First-principles data

* Al at the Σ5 (001) twist grain boundary in bcc Mo, one solute atom per 0.99 nm²: r2SCAN (remark: not checked against measurements) free surface segregation energy E_seg (bulk Mo substitutional reference, as-cleaved solute site, exothermic negative) -1.06 eV